DFT results

## Ir7In [Fm-3m]
SevenNet-0 (machine-learned potential) results
longitudinal speed of sound in a polycrystal: 4.500 km/s
transverse speed of sound in a polycrystal: 1.918 km/s
elastic Debye temperature: 261.0 K

## cubic NiSc [Pm$\bar{3}$m, No. 221]
PBEsol results
bulk modulus: 119 GPa

## orthorhombic CCl$_2$F$_2$ [Fdd2, No. 43], at 1 GPa
HSE06+D3 results
calculated band gap: 7.56 eV

## orthorhombic Zn$_3$HgBeSe$_5$ [Imm2, No. 44]
PET-OMAD-S (machine-learned potential) results
lowest optical phonon at the zone centre (negative if imaginary): 21.31 cm⁻¹

## tetragonal Ga$_3$Co$_4$Ge [P4/mmm, No. 123]
OFR2 results
net moment: 0.23 μB/atom

## rhombohedral AuPd$_3$Mg$_4$ [R$\bar{3}$m, No. 166]
optB88-vdW results
density of states within about 0.2 eV of the Fermi level: 0.338 states/eV per atom

## hexagonal ordered Ti$_2$Sn$_{0.5}$Si$_{0.5}$N [P$\bar{6}$m2, No. 187]
PBEsol results
density of states within about 0.2 eV of the Fermi level: 0.567 states/eV per atom
shear modulus (Hill average): 93.11 GPa
Young's modulus (Hill average): 236.7 GPa
elastic constant C11: 261.2 GPa
elastic constant C12: 110.5 GPa
elastic constant C13: 127.5 GPa

## monoclinic Ag$_5$SbS$_4$ [C2/m, No. 12]
SOGGA results
energy of formation: -0.04 eV/atom

## rhombohedral InAlMgGeO$_6$ [R3, No. 146]
HSE06+BSE results
refractive index at 589 nm with excitons: 1.936

## cubic ZnCd$_2$Sc [Fm$\bar{3}$m, No. 225]
LDA results
energy of formation: -0.23 eV/atom

## C18H8B2N4O4 [P-1], at 3 GPa
r²SCAN+D3(BJ) results
lowest optical phonon at the zone centre (negative if imaginary): 37.14 cm⁻¹

## tetragonal Mg$_3$Ir$_4$Fe [P4/mmm, No. 123]
r²SCAN results
transverse speed of sound in a polycrystal: 2.640 km/s
elastic Debye temperature: 360.7 K

## tetragonal Ga$_2$ZnCuY [I4mm, No. 107]
PET-OMat-S (machine-learned potential) results
bulk modulus: 81 GPa

## orthorhombic CS$_2$ [Cmce, No. 64]
BEEF-vdW results
volume: 31.6 Å³/atom

## orthorhombic Zr$_4$N$_3$ [Cmmm, No. 65], in the Ti$_4$N$_3$ lattice
r²SCAN-L results
density of states within about 0.2 eV of the Fermi level: 0.395 states/eV per atom

## tetragonal SnCa$_4$Te$_5$ [I4/mmm, No. 139], at 6 GPa
r²SCAN results
lattice constant a: 4.347 Å
lattice constant c: 30.82 Å
density: 5.231 g/cm³
mean distance to the nearest neighbour: 3.072 Å
shortest distance from Te to its first shell of neighbours: 3.070 Å
longest distance from Te to its first shell of neighbours: 3.092 Å